DFT results

La3BiAl2O9 (P4/mmm) was studied in PBEsol, where its calculated density equals 7.101 g/cc, its mean nearest-neighbor separation equals 2.078 Å, its cell length a equals 4.045 Å, its c equals 11.77 Å and its ⟨d⟩ from the Bi site to its 6 NNs equals 2.111 Å. Within PBE, Hf2NbN2 (R3m) is found to have a volume per atom of 13.5 A^3/atom. Within PBE, Cs2SeBr6 (cesium hexabromoselenate) (Fm-3m) ((001) in-plane biaxial strain of -1%) is found to have a volume per atom of 34.9 A^3/atom. FeCo3 (Cmmm) was studied in PBEsol, where its volume per atom equals 10.6 A^3/atom. As measured, BN (hexagonal, P63/mmc) has a formation enthalpy of -60.2 kcal/mol, or -1.31 eV/atom (298 K, fluorine combustion calorimetry). Within LDA, BN (P-6m2) (remark: doubtful: it includes the strain energy of another functional's geometry) is found to have a formation energy of -1.55 eV/atom. Ti3VO8 (C222) (-3% [100] uniaxial strain) was studied in PBEsol+U, where its computed bandgap energy equals 0.00 eV. Within HSE06@PBE, B3As2Sb (P3m1) (-2.4% [0001] uniaxial strain) is found to have a computed E_g (direct) of 2.144 eV. Within r2SCAN, PdNiGe2 (P2_1/m) (same cell size and shape as PdNiSi2) is found to have a N(E) within ~0.2 eV of E_F of 0.275 states/eV per atom.